crystal, symmetry, theory, volume per atom [Å^3/atom]
As1 Fr1 Se3, P21, PET-MAD-S 1.6 (machine-learned potential), 35.8
Ag2 Al1 Ti1, Fm-3m, DFT (r2SCAN), 16.4
Ni4 Sn6 Y1, I-42m, PET-OMat-S (machine-learned potential), 19.9
Cu5 Pt2, C2/c, MEAM (force field), 12.8
Al5 Co2 Cu1 Ru2, P4/mmm, MACE-MPA-0 (machine-learned potential), 12.8
Be1 Te3 Zn2, P3m1, hybrid DFT (HSE06), 26.7
Se8 Sn1 Ti2 Zr1, P2/m, r2SCAN+D3(BJ), 24.0
As4 Cd2 Li4 Mg1 Zn1, I-42m, DFT-LDA, 18.5
Pd2AuCu2, Cmcm, DFT (PBEsol), 13.8
Ni1 Pb1 Sn2 Sr1, Imm2, PET-OMat-S (machine-learned potential), 26.2
Hf3 In2 Pt18 Ti1, I4mm, DFT (PBEsol), 15.6
Y3RuIn3Ge2, P-62m, DFT (PBEsol), 21.5
Ag1 N2 Ta1, I-42d, vdW-DF3-opt1, 14.6
La2 Sn2 Sr1, P4/mbm, MACE-MPA-0 (machine-learned potential), 34.5
Pd3S, Cmcm, DFT (PBEsol), 15.2
SnSi3C, Imm2, PET-MAD-S 1.6 (machine-learned potential), 18.3
CdHgZnTe3, P3m1, DFT (r2SCAN), 33.1
Al5As2Sb3, Cm, DFT (PBEsol), 26.5
Ge1 Hf5 Sn2 Ti1, Amm2, DFT (PBEsol), 20.1
Rh1 Si1 Ti1, Pnma, DFT (PBEsol), 14.1
Po3 Ra1, P4/mbm, PET-MAD-S 1.6 (machine-learned potential), 41.2
Cu4 Ga3 O8 Y1, C2/m, DFT (PBEsol), 12.0
Co1 Sb2 Y6, P-62m, SOGGA11, 28.2
Ba6Mg6AsP5H6, P31m, DFT (r2SCAN), 21.5